DFT results

At the PBEsol ΔSCF on HSE06 geometries level, an O atom (bonded to 1 Ga at 1.91 Å, 1 Sn at 2.03 Å and 1 In at 2.14 Å; bonded to the added Sn; 1.5 Å into the amorphous InGaZnO4 from the interface) at Sn on Ga's site with added F (charge 0; 2.8 Å into the amorphous InGaZnO4 from the interface) in a stack of a-Al2O3/a-InGaZnO4 stack (remark: atoms' shifts narrowly missed their lab check; one small model of the interface; includes a wider rearrangement of the stack) shows an O 1s XPS peak shift toward higher binding energy from the average position inside the amorphous InGaZnO4 before the defect is introduced of 0.07 eV, an O 1s ΔBE (initial-state part, ref. mean BE inside a-InGaZnO4 without the defect) of -0.16 eV and a final-state term in ΔEB(O 1s), taking the interior mean of the defect-free amorphous InGaZnO4 as zero of 0.23 eV. At the HSE06 ΔSCF on r2SCAN geometries level, the (Zn_Al–C_O) defect complex in α-aluminum(III) oxide (charge +1, atom: C with 2 O at 1.56 to 1.57 Å, 1 Zn at 2.01 Å and 2 Al at 2.02 to 2.16 Å, part of the defect) (remark: such values missed their lab check) shows a C 1s core-level binding energy shift relative to substitutional C on the Al site in charge state +1 of -5.84 eV. At the r2SCAN on HSE06 geometries level, O on N's site next to O on N's site in wurtzite AlN (space group P63mc) (charge -1, spin 1/2, about C1 symmetry, nucleus: N with 4 Al at 1.87 to 1.93 Å, 1.93 Å from the atom with the most spin) (remark: this charge is never the stable one; in a test radical the isotropic part was over 25% off the all-electron value) shows a ¹⁴N isotropic hyperfine coupling constant of 28.8 MHz and a ¹⁴N anisotropic hyperfine constant b (A∥ = a + 2b) of 1.93 MHz. According to GGA-PBEsol, diffusion of the pair of substitutional Ta and a vacancy on Al sites along the Σ3 (112)[1-10] symmetric tilt grain boundary in L12 Al3Sc (remark: not checked against measurements) has a migration barrier Em, [1-10] direction of 2.51 eV, a migration barrier Em, [11-1] direction of 2.51 eV, an excess migration barrier over bulk for the easiest direction of 1.01 eV and a migration barrier in the easiest direction minus the bulk's, plus the segregation energy of -0.47 eV. At the DD-r2SCAN level, the (v_N–Be_Ga) defect complex in wurtzite gallium mononitride (lowest formation energy configuration for each q) (remark: its two charges lie on unlike sites or axes; not checked against measurements) shows a transition level ε(0/+2) measured from the VBM of 1.17 eV, a pressure coefficient of ε(+2/0) − EV of -35 meV/GPa and a pressure coefficient of EC − ε(+2/0) of 73 meV/GPa. At the ωB97X-D3(BJ) level, the reactant complex of the gas-phase abstraction Ru(CH3)Cp(CO)2 + Cl → Ru(CH2)Cp(CO)2 + HCl (doublet state) shows an entropy relative to the separated reactants at 298 K and 1 bar of -107.8 J/(mol K), a Ru–Cl distance for the extra bond between the two reactants of 2.74 Å, a Mayer bond order of the extra ruthenium–chlorine bond connecting the two reactant fragments of 0.55, a q_Hirshfeld (first reactant fragment) of 0.35 e and a net spin population on the first reactant fragment of 0.70. According to r²SCAN, Rh on Mg's site in MgZnO2 (space group Pmc21) (an ordered alloy) (remark: this charge state isn't settled) has a rhodium Bader net charge at a total defect charge of +1 of 1.25 e. According to r2SCAN+rVV10, a Cl atom (bonded to Al, and to Zr of the surface; accepting an H bond from O) of intact adsorbed AlCl3 on hydroxylated m-ZrO2(-111) at a bridging OH coverage of 4.5 nm⁻² (θ = 0.75 nm⁻²) (remark: a bond of the surface opens) has a length of the Cl–Al bond of 2.28 Å, a Cl–Zr bond length to the surface of 2.71 Å, a H-to-acceptor distance in the hydrogen bond received from oxygen of 2.39 Å and a height relative to the topmost heavy atom of the surface before adsorption of 0.9 Å. At the ωB97M-V//r2SCAN+rVV10 level, the reaction La(dmae)2* + F* + Hdmae(g) → La(dmae)3* + HF(g) (dmae = 2-dimethylaminoethoxide) at a top La atom (originally bonded to 9 F) on LaF3 (0001) surface (cell area 1.33 nm²) (remark: not checked against measurements; a state may be metastable; crowded by its periodic images) shows a ΔE_rxn for the ligand-uptake step of 0.21 eV. According to r2SCAN on HSE06 geometries, the (Sn_Ga–C_O) defect complex in β-gallium sesquioxide (charge 0, spin 1/2, on the Ga site with 6 O at a mean 2.00 Å and the O site with 3 Ga at a mean 1.87 Å, about Cs symmetry, nucleus: O with 3 Ga at 1.86 to 1.95 Å, 2.99 Å from the atom with the most spin, mean of 2 alike) (remark: this charge is never the stable one; in a test radical the isotropic part was over 25% off the all-electron value) has an a_iso(¹⁷O) of -6.31 MHz and an electron–nuclear dipolar coupling constant T for ¹⁷O (A∥ = A_iso + 2T) of -2.58 MHz. At the r²SCAN level, the (N_O–Al_In) defect complex in bixbyite diindium trioxide (space group Ia-3) (charge +2, C1 symmetry, local vibrational mode: the highest of 3 found about its light atoms, mainly a stretch of O-N) (remark: its lab check passed, but had no case like this) shows an ω_harm of 1024 cm^-1, a harmonic vibrational frequency with the defect's ¹⁴N replaced by ¹⁵N of 1007 cm^-1 and a harmonic frequency ω with an O atom 1.38 Å away from the defect's N labeled as ¹⁸O instead of ¹⁶O of 997 cm^-1. At the harmonic transition-state theory on rev-vdW-DF2 level, the dissociation of adsorbed Al(N(CH3)2)3Br into adsorbed Al(N(CH3)2)2Br and adsorbed N(CH3)2 on Al-terminated D0₂₃-ZrAl3(110) (remark: this method missed its lab check on barriers) shows a log10 of the forward rate constant in s⁻¹ at 200 °C of 9.6, a log10 of the forward rate constant in s⁻¹ at 300 °C of 10.2, a log10 of the forward rate constant in s⁻¹ at 400 °C of 10.5 and a log10 of the reverse rate coefficient in s⁻¹ per surface site at 300 °C, for unit coverages of the reacting species of -1.7. According to HSE, Ba on Hf's site next to Zr on Hf's site in monoclinic HfO2 (space group P21/c) (charge -1, spin 1/2, about C1 symmetry, nucleus: Zr with 7 O at 1.93 to 2.28 Å, part of the defect, 4.68 Å from the atom with the most spin) (remark: this charge is never the stable one; the isotropic part lacks core polarization) has an anisotropic component (A∥ − A_iso)/2 of the ⁹¹Zr hyperfine tensor of -0.08 MHz. At the optB88-vdW on rev-vdW-DF2 geometries level, an ordered monolayer of the thiol C2H6S (R-SH → RS* + ½ H2, R = ethyl) on bare Rh(111) surface (4.6 molecules/nm², 2 per cell) (remark: this kind of calculation missed its lab check; such changes were mostly too negative; noisy by about 0.05 eV) shows a work function shift relative to the uncoated surface of -1.72 eV. At the rev-vdW-DF2 on r2SCAN+rVV10 geometries level, 1H-WS2 monolayer, free-standing, with two side-by-side S vacancies in the upper S plane and one Nb atom (remark: the same calculation in r2SCAN+rVV10 missed its lab check) shows a −ΔE_ads at the most stable site, relative to the free atom of 6.22 eV, an ETS (through-sheet penetration, free atom = 0) of -2.16 eV, an energy of the lowest-energy site referenced to the adatom on the pristine sheet of -3.80 eV and an energy of the penetration transition state referenced to the adatom on the pristine sheet of 0.26 eV. According to r2SCAN ΔSCF on r2SCAN+rVV10 geometries, a C atom (bonded to 3 H and N; one of 4 alike) of intact adsorbed Zr(NEtMe)4 on bare Ru(0001) (coverage 0.63 per nm²) (remark: not checked against measurements) has a core-level C 1s binding-energy shift (relative to C bonded to 3 H and N in gaseous Zr(NEtMe)4, a mean over 4 such atoms, after adding the adsorbate-free surface's work function) of -0.35 eV, an initial-state part of the C 1s shift (relative to C bonded to 3 H and N in gaseous Zr(NEtMe)4, a mean over 4 such atoms, after adding the adsorbate-free surface's work function) of 2.04 eV and a final-state (screening) part of the C 1s shift (relative to C bonded to 3 H and N in gaseous Zr(NEtMe)4, a mean over 4 such atoms, after adding the adsorbate-free surface's work function) of -2.39 eV.